DFT results

Compound & Space group & Case & Theory & Remark & Result \\
\hline
an isolated pair of neutral Ne and La atoms & - & lowest electronic state found, relative to the separate atoms & scalar-relativistic LDA & not checked against measurements & E$_{int}$ at R = 0.2 Å 9885.1 eV; E$_{int}$ at R = 0.25 Å 6075.1 eV; E$_{int}$ at R = 0.3 Å 4023.1 eV; E$_{int}$ at R = 0.35 Å 2783.9 eV; E$_{int}$ at R = 0.4 Å 1961.1 eV; E$_{int}$ at R = 0.45 Å 1410.7 eV \\
heavily doped SiGe (F-43m) with 3.7% substitution of Ge by Ga ([Ga] = 8.7×10²⁰ cm⁻³) & - & atomically ordered alloy, neutral dopants on a regular lattice, r2SCAN cell of the dopant-free crystal, SOC off & TASK on r²SCAN geometries & not checked against measurements & distance of the Fermi level below the top of the valence band when as many holes are added to the undoped host's rigid bands 0.364 eV; Fermi-level density of states N(E$_F$) for the same number of holes in rigid host bands 3.9e+21 per eV per cm³ \\
CuAu-I ordered In$_{0.5}$Ga$_{0.5}$As & No. 115 & Sn incorporated on the In sublattice (Sn$_{In}$), In and Ga in alternate (001) planes (the real alloy is mostly random), charge +1, atom: In with 4 As at 2.62 to 2.65 Å, 4.2 Å from the defect & PBEsol ΔSCF on r²SCAN geometries & such values missed their lab check, which had only other elements; one k-point can split like atoms by about 0.3 eV & ΔBE(In 3d) vs. defect-free bulk 0.22 eV \\
the gas-phase dissociative ionization e⁻ + FeS → Fe + S⁺ + 2 e⁻ & - & - & B2GP-PLYP-D3(BJ)//ωB97X-D3(BJ) & not checked against measurements & 0 K thermochemical threshold energy 13.11 eV \\
ZnO & - & defect pair of Cu incorporated on the Zn sublattice and a missing Zn atom (Cu$_{Zn}$–V$_{Zn}$), charge -2, spin 1/2, about Cs symmetry, nucleus: Cu with 4 O at 1.82 to 2.08 Å, part of the defect and with the most spin & HSE06 & not checked against measurements & C$_Q$(⁶³Cu) -94.0 MHz; quadrupole asymmetry parameter 0.54 \\
V_O near the a-HfO$_2$/a-In$_2$O$_3$ interface & - & 5.4 Å into the amorphous HfO2 from interface 1, total charge +1, reaction: H in the O vacancy → the vacancy + H on a nearby anion & HISS + transition-state theory with a kT/h prefactor & one path at one site in one model; an end point may not be fully relaxed; the products have a lower arrangement; not checked against measurements & log10 of the ZPE-corrected reverse rate constant in s⁻¹ at 125 °C 8.5; log10 of the ZPE-corrected reverse rate constant in s⁻¹ at 400 °C 10.5 \\
the reaction RhCp(CO)2* → Rh(cyclo[CCHCHCHCH])(CO)2* + H* on Al/Rh-terminated RhAl(110) & - & - & harmonic transition-state theory on RPBE//rev-vdW-DF2 & - & log10 of the forward rate constant in s⁻¹ at 200 °C 3.3; log10 of the forward rate constant in s⁻¹ at 300 °C 4.9; log10 of the forward rate constant in s⁻¹ at 400 °C 6.1; log10 of the reverse reaction rate per site in s⁻¹ at unit coverages and 300 °C 7.2; log10 of the reactive sticking coefficient at 300 °C -4.8 \\
gas-phase reaction Hf(CH3O)3Cp + cyclo[OSiH2OSiH2OSiH2] → Hf(OSiH2OSiH2OSiH2OCH3)(CH3O)2Cp & - & second reactant: a molecular model of a siloxane ring of three Si; surface modeled: silica & PBE0-D3(BJ)//ωB97X-D3(BJ) & not checked against measurements & 298 K activation enthalpy for the singlet channel measured from the separated-reactant asymptote -35.2 kJ mol⁻¹ \\
N(CH$_3$)$_2$ adsorbed on the Si-terminated Mo$_5$Si$_3$(110) surface & - & - & rev-vdW-DF2 & - & net Bader charge of the adsorbate -0.44 e; work-function difference between the surface with and without the adsorbate, one adsorbate per 1.01 nm² -0.52 eV; ω$_{max}$ of the adsorbate (harmonic) 2977 cm-1 \\
monoclinic HfO2 & P21/c & interstitial Pd, in the lowest form on its migration path & PBEsol & not checked against measurements & trace of the relaxation volume tensor for q = +2, E$_F$ at the VBM 10.4 Å3; Ω$_{rel}$ for q = +2 with E$_F$ at the conduction-band minimum 13.4 Å3 \\
amorphous ternary oxide containing gallium and zinc in a mole ratio of 5 to 1 & - & O atom (bonded to 3 Ga; to 4 Ga without the defect; 2.27 Å from the defect) at an O vacancy holding one H (charge +1; as H on metal; the missing O was bonded to 3 Ga; nearest metals Ga at 2.0 Å, Ga at 2.4 Å, Ga at 2.5 Å, Ga at 3.1 Å and Zn at 3.5 Å) & r2SCAN & not checked against measurements; a learned potential made the glass; without the cell's charged background, about 0.2 eV higher per unit of positive charge; with the core hole its sign may differ & initial-state O 1s binding energy relative to the average for oxygen in the defect-free film 0.18 eV; initial-state ΔBE(O 1s) vs. the same atom without the defect -0.09 eV \\
Ge-monolayer-covered Si(001)-(2×1), H-terminated except at the reaction site & - & reaction SiH2* → Si* + H2(g) (elimination from an adsorbed fragment; the group's H leaves with one of its own H atoms) bridging the two atoms of one dimer (Ge and Ge), in-plane supercell area 2.36 nm² & HSE06-D3(BJ)//r²SCAN+rVV10 & not checked against measurements & reaction energy to the separated products 1.56 eV; ΔE(ads. products), pre-desorption reaction energy 1.51 eV; E$_{des}$ (product) 0.06 eV \\